Computed values

When a-(Al2O3)0.399(MgO)0.462(SiO2)0.14 is calculated with r²SCAN+rVV10 (remark: a learned potential made the glass), the mass density is 3.003 g cm⁻³, the Young's modulus (Y) is 133 GPa, the average number of nearest neighbors per cation is 4.53, the mean bond length is 1.867 Å and the energy of formation ΔE_f is -3.12 eV/atom.

When a-La2O3–Al2O3 (85 mol% La2O3, 15 mol% Al2O3) is calculated with r²SCAN with HSE06's shift (remark: a learned potential made the glass), the calculated E_g (Tauc) is 4.96 eV and the real part of the refractive index at 633 nm is 2.035.

We ran r²SCAN with HSE06's shift on a-(TiO2)0.6(WO3)0.4 (remark: a learned potential made the glass) and found that its calculated E_g (Tauc) is 4.02 eV and its real part of the refractive index at 633 nm is 2.136.

When a-(In2O3)0.325(SnO2)0.49(SiO2)0.185 is calculated with r²SCAN+rVV10 (remark: a learned potential made the glass), the mass density is 6.143 g cm⁻³, the Young's modulus (Y) is 108 GPa, the average number of nearest neighbors per cation is 5.50, the mean bond length is 2.070 Å and the energy of formation ΔE_f is -1.94 eV/atom.

When a-(Al2O3)0.724(MgO)0.276 is calculated with r²SCAN+rVV10 (remark: a learned potential made the glass), the mass density is 3.079 g cm⁻³, the Young's modulus (Y) is 151 GPa, the average number of nearest neighbors per cation is 4.49, the mean bond length is 1.836 Å and the energy of formation ΔE_f is -3.19 eV/atom.

When a-(Al2O3)0.246(BaO)0.435(La2O3)0.203(SiO2)0.116 is calculated with r²SCAN with HSE06's shift (remark: a learned potential made the glass), the calculated E_g (Tauc) is 5.33 eV and the real part of the refractive index at 633 nm is 1.828.

We ran r²SCAN on a-(ZrO2)0.554(HfO2)0.316(Ta2O5)0.13 (remark: a learned potential made the glass) and found that its total dielectric constant (electronic + ionic) is 21.8.

When a-In20Ge29Te51 (at.%) is calculated with r²SCAN with HSE06's shift (remark: a learned potential made the glass), the real part of the refractive index at 1550 nm is 4.418.

When a-Ga8Si29Se63 (at.%) is calculated with r²SCAN with HSE06's shift (remark: a learned potential made the glass), the real part of the refractive index at 1550 nm is 2.172.

We ran r²SCAN on a-In2O3–ZnO–SnO2 (34.2 mol% In2O3, 38.9 mol% ZnO, 26.8 mol% SnO2) (remark: a learned potential made the glass) and found that its total dielectric constant (electronic + ionic) is 14.6.

We ran r²SCAN on a-La0.54Hf0.46O1.37N0.24 (remark: a learned potential made the glass) and found that its total dielectric constant (electronic + ionic) is 22.4.

When amorphous Ge34As10Se30Te26 is calculated with r²SCAN with HSE06's shift (remark: a learned potential made the glass; this method failed a lab check: Tauc gap, between like materials), the calculated E_g (Tauc) is 0.904 eV.

We ran r²SCAN on amorphous Fe60Zr17B23 alloy (at.%) (remark: a learned potential made the glass) and found that its mass density is 7.049 g cm⁻³, its mean coordination is 11.8, its mean bond length is 2.568 Å and its energy of formation ΔE_f is -0.0725 eV/atom.

When a-As7Sb38S55 (at.%) is calculated with r²SCAN+rVV10 (remark: a learned potential made the glass), the mass density is 4.150 g cm⁻³, the Young's modulus (Y) is 19.1 GPa, the mean coordination is 2.52, the mean bond length is 2.502 Å and the energy of formation ΔE_f is -0.172 eV/atom.

We ran r²SCAN+rVV10 on a-C54H46 (1.478 g/cc) (remark: a learned potential made the glass) and found that its Young's modulus (Y) is 48.1 GPa, its mean coordination is 3.30, its mean bond length is 1.450 Å, its energy of formation ΔE_f is 0.0881 eV/atom and its scalar pressure is 1.5 GPa.

We ran r²SCAN with HSE06's shift on amorphous Hf74Ti15Sc11 oxide (remark: a learned potential made the glass) and found that its calculated E_g (Tauc) is 4.41 eV and its real part of the refractive index at 633 nm is 2.132.

When a-(SiO2)0.872(Na2O)0.064(CaO)0.064 is calculated with r²SCAN with HSE06's shift (remark: a learned potential made the glass), the calculated E_g (Tauc) is 6.84 eV and the real part of the refractive index at 633 nm is 1.494.

When amorphous Si86Ca14 oxynitride with 59% N is calculated with r²SCAN with HSE06's shift (remark: a learned potential made the glass), the calculated E_g (Tauc) is 5.04 eV and the real part of the refractive index at 633 nm is 1.826.

We ran r²SCAN+rVV10 on a-(Y2O3)0.312(Ta2O5)0.288(TiO2)0.4 (remark: a learned potential made the glass) and found that its mass density is 6.211 g cm⁻³, its Young's modulus (Y) is 104 GPa, its average number of nearest neighbors per cation is 6.21, its mean bond length is 2.124 Å and its energy of formation ΔE_f is -3.43 eV/atom.

We ran r²SCAN on a-Ge27Se66S7 (at.%) (remark: a learned potential made the glass) and found that its total dielectric constant (electronic + ionic) is 7.54.

We ran r²SCAN with HSE06's shift on a-(SiO2)0.86(BaO)0.14 (remark: a learned potential made the glass) and found that its calculated E_g (Tauc) is 6.63 eV and its real part of the refractive index at 633 nm is 1.539.

We ran r²SCAN with HSE06's shift on amorphous Hf75Si25 oxide (remark: a learned potential made the glass) and found that its calculated E_g (Tauc) is 5.69 eV and its real part of the refractive index at 633 nm is 1.941.

When a-(SiO2)0.62(ZnO)0.211(B2O3)0.094(Al2O3)0.076 is calculated with r²SCAN (remark: a learned potential made the glass), the total dielectric constant (electronic + ionic) is 5.11.

When a-Si0.7Ca0.24B0.06O0.41N0.88 is calculated with r²SCAN with HSE06's shift (remark: a learned potential made the glass), the calculated E_g (Tauc) is 4.63 eV and the real part of the refractive index at 633 nm is 1.893.

When amorphous As36Ge31Se33 is calculated with r²SCAN with HSE06's shift (remark: a learned potential made the glass; this method failed a lab check: Tauc gap, between like materials), the calculated E_g (Tauc) is 0.942 eV.

We ran r²SCAN+rVV10 on a-Hf0.73Zr0.27O1.74N0.17 (remark: a learned potential made the glass) and found that its mass density is 8.660 g cm⁻³, its Young's modulus (Y) is 163 GPa, its average number of nearest neighbors per cation is 6.44, its mean bond length is 2.122 Å and its energy of formation ΔE_f is -3.52 eV/atom.

We ran r²SCAN+rVV10 on amorphous In57Ga33Zn10 oxide (remark: a learned potential made the glass) and found that its mass density is 6.254 g cm⁻³, its Young's modulus (Y) is 101 GPa, its average number of nearest neighbors per cation is 5.09, its mean bond length is 2.063 Å and its energy of formation ΔE_f is -1.83 eV/atom.

When a-Hf0.53Si0.47O1.77N0.15 is calculated with r²SCAN (remark: a learned potential made the glass), the total dielectric constant (electronic + ionic) is 9.38.

When amorphous Si48B18Zn18K16 oxide is calculated with r²SCAN+rVV10 (remark: a learned potential made the glass), the mass density is 2.519 g cm⁻³, the Young's modulus (Y) is 39.5 GPa, the average number of nearest neighbors per cation is 4.30, the mean bond length is 1.992 Å and the energy of formation ΔE_f is -2.61 eV/atom.

We ran r²SCAN+rVV10 on a-Al0.62Si0.3Ba0.08O0.91N0.47 (remark: a learned potential made the glass) and found that its mass density is 3.283 g cm⁻³, its Young's modulus (Y) is 140 GPa, its average number of nearest neighbors per cation is 4.54, its mean bond length is 1.957 Å and its energy of formation ΔE_f is -2.47 eV/atom.

When a-In2O3–ZnO (73.9 mol% In2O3, 26.1 mol% ZnO) is calculated with r²SCAN with HSE06's shift (remark: a learned potential made the glass), the real part of the refractive index at 633 nm is 2.151.

We ran r²SCAN with HSE06's shift on a-ZrO2–HfO2–TiO2 (38 mol% ZrO2, 35 mol% HfO2, 27 mol% TiO2) (remark: a learned potential made the glass) and found that its calculated E_g (Tauc) is 4.40 eV and its real part of the refractive index at 633 nm is 2.214.